Computed values

- CNH₂(ads) → CNH(ads) + H(ads) on the Ir(111) surface: RPBE//rev-vdW-DF2 activation energy from the adsorbed reactant 1.55 eV
- SiI₃(ads) → SiI₂(ads) + I(ads) on the Cu(111) surface: optB88-vdW//rev-vdW-DF2 (remark: the same calculation in rev-vdW-DF2 missed its lab check; the path may rise further; only an estimate, as no saddle converged; further bonds break past the saddle) activation energy from the adsorbed reactant 0.00 eV
- the reaction NO* → N* + O* on Si-terminated MnP-type RhSi(011) (axes b < a < c): rev-vdW-DF2 (remark: this method missed its lab check) activation energy from the adsorbed reactant 0.38 eV
- reaction Ru(cyclo[C(CHCH3)CHCHCHCH])(dmpd)* → Ru(dmpd)* + cyclo[C(CHCH3)CHCHCHCH]* on Ru(10-11), dmpd: 2,4-dimethylpentadienyl: optB88-vdW//rev-vdW-DF2 (remark: the same calculation in rev-vdW-DF2 missed its lab check; close to its periodic image, so may depend on the cell's size; the barrier may be too low, as DFT didn't follow the whole path; the saddle is mainly another motion than the bond's breaking) activation energy from the adsorbed reactant 0.45 eV
- the reaction CHCHCH* → C2H2* + CH* on Al-terminated θ-CuAl2(001): rev-vdW-DF2 (remark: this method missed its lab check; a much lower path may exist) activation energy from the adsorbed reactant 1.59 eV
- elementary step *SiH₂N(CH₃)₂ → *SiHN(CH₃)₂ + *H on the Si/Ti-terminated (131) facet of TiSi₂ (C54 structure, a < b < c): RPBE//rev-vdW-DF2 activation energy from the adsorbed reactant 0.83 eV
- SiH₃Cl* → SiH₂Cl* + H* on Si-terminated CoSi₂(111) with 16.1 Si/nm² preadsorbed, surface cell area 1.12 nm²: optB88-vdW//rev-vdW-DF2 (remark: the same calculation in rev-vdW-DF2 missed its lab check on clean surfaces' barriers; DFT didn't follow the whole path) activation energy from the adsorbed reactant 0.66 eV, reverse E_a relative to isolated adsorbed products 1.50 eV, E_a,app (from the gas-phase reactant) 0.32 eV
- cleavage of CCHCHCHC* into CHCHC* and CHC* on γ-TiAl(110) terminated by Al: rev-vdW-DF2 (remark: this method missed its lab check; a much lower path may exist) activation energy from the adsorbed reactant 1.47 eV
- transfer of one hydrogen atom from adsorbed AlH(N(CH₃)₃) to the Al/Sc-terminated Al₃Sc(111) surface (leaving adsorbed Al(N(CH₃)₃)): r2SCAN+rVV10//rev-vdW-DF2 (remark: the same calculation in rev-vdW-DF2 missed its lab check) activation energy from the adsorbed reactant 0.19 eV
- the reaction SiBr2Cl2* → SiBr2Cl* + Cl* on Si-terminated tetragonal MoSi2(112): RPBE//rev-vdW-DF2 (remark: the reactant is unbound in this method, so this means little) activation energy from the adsorbed reactant 0.84 eV
- reaction Ni(EtCp)2* → Ni(cyclo[C(CHCH3)CHCHCHCH])(EtCp)* + H* on Ni/Si-terminated NiSi(111): optB88-vdW//rev-vdW-DF2 (remark: the same calculation in rev-vdW-DF2 missed its lab check) activation energy from the adsorbed reactant 0.94 eV, E_a,app (from the gas-phase reactant) -1.27 eV
- Al–ligand bond scission on Al-terminated RuAl(100) (Al(N(CH3)2)Cl2* → AlCl2* + N(CH3)2*): r2SCAN+rVV10//rev-vdW-DF2 (remark: the same calculation in rev-vdW-DF2 missed its lab check) activation energy from the adsorbed reactant 1.47 eV, E_a,app (from the gas-phase reactant) -1.59 eV